Simulation summary

We ran LAK on the titanium tungsten nitride TiWN2 (No. 156) (-0.8% [1-100] uniaxial strain) and found that its electronic DOS in a window of about ±0.2 eV centered on the Fermi energy is 0.576 states/eV per atom.

When cinnabar (mercuric sulfide) (+3% [1-100]/[11-20] shear strain) is calculated with rev-vdW-DF2, the computed electronic band gap is 1.1 eV. When unstrained HgS (α (cinnabar, hexagonal), P3121) is measured, the band gap is 2.0 eV.

We ran DFT-r2SCAN on the Fe-Pt-Pd-Cu compound FePtPdCu (No. 216) and found that its mean atomic volume is 14 Å^3/atom.

When FeI4 (I-42m) is calculated with OFR2, the total magnetic moment per atom is 0.8 μB per atom.